DFT results

At the r²SCAN level, tetragonal SrAu$_{2}$Sn$_{2}$ (I4/mmm) shows a states at Fermi level with spin-orbit coupling of 0.41 per eV per atom.

According to r²SCAN, orthorhombic SrAg$_{2}$AuIn (Imm2) has a states at Fermi level with spin-orbit coupling of 0.33 per eV per atom.

At the r²SCAN level, tetragonal Y$_{2}$Ir$_{3}$CuP$_{4}$ (P$\bar{4}$m2) shows a states at Fermi level with spin-orbit coupling of 0.40 per eV per atom and a cohesive energy with spin-orbit coupling of 5.47 eV/atom.

According to r²SCAN, hexagonal Y$_{3}$SnN$_{2}$ (P6$_{3}$/mmc) has a states at Fermi level with spin-orbit coupling of 0.20 per eV per atom.

According to r2SCAN+rVV10, cubic Ba$_{4}$BiTe$_{3}$ (Pm$\bar{3}$m) has a states at Fermi level with spin-orbit coupling of 0.38 per eV per atom.